Calculated properties

crystal & space group & system & method & ⟨δ⟩ relative to NpAl$_2$ [mm/s] \\
\hline
Fr$_2$Np$_3$O$_{14}$Te$_2$ & #2 & neptunium-237 Mössbauer spectra & DFT (r2SCAN) & -50 \\
CdK$_2$Np$_3$O$_{12}$ & #2 & neptunium-237 Mössbauer spectra & DFT (r2SCAN) & -72 \\
Np$_2$CmO$_6$ & #5 & neptunium-237 Mössbauer spectra & DFT (r2SCAN) & -17 \\
Na2TlNp3Te6 & C2/m & 237Np Mössbauer spectrum & r2SCAN+rVV10 & 24 \\